Computed values

clean (111) surface of copper, one impact of a neutral 25 eV Cl atom, perpendicular incidence, nominal impact point 0.1 Å from the topmost Cu, incidence axis 0.10 Å from Cu in the top layer and 1.36 Å from Cu 2.1 Å below that layer, T_s = 0 K, depth zero at the host's topmost atom and increasing into the bulk by r2SCAN molecular dynamics (remark: one trajectory, not a mean) => kinetic energy of the projectile (at 0.7 fs) 26.70 eV, kinetic energy of the projectile (at 5.9 fs) 27.63 eV, kinetic energy of the projectile (at 11 fs) 27.86 eV, kinetic energy of the projectile (at 16.5 fs) 14.89 eV, kinetic energy of the projectile (at 18.7 fs) 3.72 eV, kinetic energy of the projectile (at 32.6 fs) 3.49 eV
(100)-oriented Si0.5Ge0.5 (2×1 surface reconstruction, termination of 1 Cl/dimer atom), one impact of a neutral 35 eV Ar atom, perpendicular incidence, impact site 0.1 Å from the centre of the largest hollow among the top atoms, path missing Ge (1.2 Å below the top) by 1.85 Å and Ge (2.5 Å below the top) by 0.23 Å, slab temperature 0 K, depth origin at the host's highest atom, increasing downward by r2SCAN molecular dynamics (remark: one trajectory, not a mean) => kinetic energy of the projectile (at 1 fs) 35.03 eV, kinetic energy of the projectile (at 6 fs) 34.98 eV, kinetic energy of the projectile (at 11 fs) 34.71 eV, kinetic energy of the projectile (at 16 fs) 34.17 eV, kinetic energy of the projectile (at 21.1 fs) 33.82 eV, kinetic energy of the projectile (at 26.2 fs) 34.01 eV
two-dimensional WSe2 monolayer, one impact of a neutral 25 eV Ar atom, normal incidence, aimed 0.1 Å from the highest W atom, path passing 1.84 Å from one top Se and 1.87 Å from another, slab at 0 K, depth below the host's highest atom (negative above) by r2SCAN molecular dynamics (remark: one trajectory, not a mean) => kinetic energy of the projectile (at 45.4 fs) 0.14 eV, kinetic energy of the projectile (at 63.8 fs) 4.52 eV, kinetic energy of the projectile (at 77 fs) 5.60 eV, kinetic energy of the projectile (at 89.3 fs) 5.93 eV, kinetic energy of the projectile (at 101.4 fs) 6.02 eV, kinetic energy of the projectile (at 113.5 fs) 6.03 eV
pristine TiN(100), one impact of a neutral 50 eV Ar atom, incident at 30° from the normal, on a line that passes 0.06 Å from N at the top and 1.98 Å from Ti 0.2 Å below the top, slab at 0 K, depths below the host's highest atom, negative above it by r2SCAN molecular dynamics (remark: one trajectory, not a mean) => kinetic energy of the projectile (at 26.3 fs) 24.45 eV, kinetic energy of the projectile (at 27.5 fs) 20.86 eV, kinetic energy of the projectile (at 62.8 fs) 0.14 eV, kinetic energy of the projectile (at 150.7 fs) 3.00 eV, kinetic energy of the projectile (at 193.5 fs) 4.95 eV, kinetic energy of the projectile (at 219.7 fs) 5.16 eV
(2×1) O overlayer of 0.5 ML coverage on Mo(110), O in threefold hollows, one impact of a neutral 50 eV Ar atom, incident at 30° from the normal, on a line that passes 0.18 Å from Mo at the top and 1.82 Å from O 1.1 Å above the top, slab at 0 K, depths below the host's highest atom, negative above it by r2SCAN molecular dynamics (remark: one trajectory, not a mean) => kinetic energy of the projectile (at 0.8 fs) 50.02 eV, kinetic energy of the projectile (at 5 fs) 49.98 eV, kinetic energy of the projectile (at 9.2 fs) 49.89 eV, kinetic energy of the projectile (at 13.4 fs) 49.42 eV, kinetic energy of the projectile (at 17.6 fs) 46.93 eV, kinetic energy of the projectile (at 22.8 fs) 21.23 eV
rearranged form of amorphous SiO2 with F, one impact of a neutral 15 eV Ar atom, incident along the normal, aimed at a point 0.1 Å from the highest atom, which is F, on a line that passes 0.10 Å from F 0.8 Å above the top and 1.02 Å from Si 0.4 Å below the top, slab at 0 K, depths below the host's highest atom, negative above it by r2SCAN molecular dynamics (remark: the total energy wasn't well conserved; one trajectory, not a mean; a learned potential made the glass) => kinetic energy of the projectile (at 111.8 fs) 0.25 eV, kinetic energy of the projectile (at 153.2 fs) 0.28 eV, kinetic energy of the projectile (at 279.1 fs) 0.38 eV, kinetic energy of the projectile (at 405.1 fs) 0.40 eV, kinetic energy of the projectile (at 573.1 fs) 0.17 eV, kinetic energy of the projectile (at 699.1 fs) 0.08 eV
Si(100)-(2×1), with one F on each dimer atom, one impact of a neutral 50 eV Ar atom, incident at 75° from the normal, on a line that passes 0.63 Å from F 1.5 Å above the top and 1.83 Å from F 1.5 Å above the top, slab at 0 K, depths below the host's highest atom, negative above it by r2SCAN molecular dynamics (remark: one trajectory, not a mean) => kinetic energy of the projectile (at 25.9 fs) 50.08 eV, kinetic energy of the projectile (at 30.1 fs) 50.07 eV, kinetic energy of the projectile (at 51.1 fs) 49.37 eV, kinetic energy of the projectile (at 60 fs) 30.44 eV, kinetic energy of the projectile (at 72.9 fs) 22.35 eV, kinetic energy of the projectile (at 111.2 fs) 22.31 eV
structurally rearranged amorphous Si3N4 surface bearing NH2 and NH groups, one impact of a neutral 25 eV He atom, perpendicular incidence, aimed 0.1 Å off the highest Si atom, path 0.60 Å from H (0.7 Å above the top) and 0.66 Å from N (at the top), substrate at 0 K, depths from the host's highest atom, positive downward, negative above by r2SCAN molecular dynamics (remark: one trajectory, not a mean; a learned potential made the glass) => kinetic energy of the projectile (at 10.8 fs) 12.59 eV, kinetic energy of the projectile (at 13.3 fs) 15.07 eV, kinetic energy of the projectile (at 23.3 fs) 15.14 eV, kinetic energy of the projectile (at 32.9 fs) 15.17 eV, kinetic energy of the projectile (at 44.9 fs) 15.21 eV, kinetic energy of the projectile (at 54.5 fs) 15.22 eV
pristine MgO(100), one impact of a neutral 15 eV Ar atom, incident along the normal, aimed at a point 0.1 Å from the middle of the widest gap between the top atoms, on a line that passes 1.40 Å from O at the top and 1.45 Å from Mg at the top, slab at 0 K, depths below the host's highest atom, negative above it by r2SCAN molecular dynamics (remark: the total energy wasn't well conserved; one trajectory, not a mean) => kinetic energy of the projectile (at 1.3 fs) 15.05 eV, kinetic energy of the projectile (at 8.9 fs) 15.06 eV, kinetic energy of the projectile (at 16.6 fs) 14.82 eV, kinetic energy of the projectile (at 24.4 fs) 13.18 eV, kinetic energy of the projectile (at 33.3 fs) 6.75 eV, kinetic energy of the projectile (at 35.6 fs) 4.79 eV